| Compound | Symmetry | Functional | Volume per atom [Å3/atom] |
|---|---|---|---|
| Be1 Cl4 Li1 Rb1 | P21/m, no. 11 | r²SCAN | 23.5 |
| In2 Mg2 Rh3 | R-3m, no. 166 | r²SCAN | 17.6 |
| ordered Mg0.5Zn0.5Ga3 | P4/mmm, no. 123 | r²SCAN | 17.4 |
| Au4 Ca1 Sn12 | Im-3, no. 204 | r²SCAN | 26.2 |
| CaPtSi2 | Cmcm | r²SCAN | 18.6 |
| C12H12Cl4Cu2N6 | C2/c | r2SCAN+rVV10 | 11.4 |
| RbKTlCl3 | P21/m | r2SCAN+rVV10 | 32.2 |
| Ga3 Ni2 Y1 | P6/mmm, no. 191 | r²SCAN | 15.4 |
| Cl5 Hg2 Rb1 | P21/m, no. 11 | r2SCAN+rVV10 | 28.5 |
| ordered CaIn0.5Al0.5F4 | P2/m, no. 10 | r²SCAN | 14.9 |
| Ga4 Ni5 Y2 | Fmmm, no. 69 | r²SCAN | 15.7 |
| Cu3 Se3 Sr1 | R-3, no. 148 | r²SCAN | 21.7 |
| Sc4Zn | I4/mmm | r²SCAN | 22.7 |
| Ce1 Cs2 Pm1 S4 | P2/m, no. 10 | r2SCAN+rVV10 | 30.9 |
| LaPdCu2Ga2 | Cmmm | r²SCAN | 17.3 |
| As4 Nd2 O9 | P-1, no. 2 | r²SCAN | 15.9 |
| SrCaCuGe3 | Fmmm | r²SCAN | 22.7 |
| ordered SrIn0.5Ga0.5 | P21/m, no. 11 | r²SCAN | 33.4 |
| As2 O6 Pb1 | P63/mcm, no. 193 | r²SCAN | 12.7 |
| Al3 Cu2 Pd1 | P4/mmm, no. 123 | r²SCAN | 13.4 |
| Sr3LaAu4 | Im-3m | r²SCAN | 27.2 |
| TlPm(SeO3)2 | C2/c | r²SCAN | 16.9 |
| C18H24N2O10S2 | P-1, no. 2 | r2SCAN+rVV10 | 8.8 |
| Cs1 Ru1 S2 | C2/m, no. 12 | r2SCAN+rVV10 | 27.3 |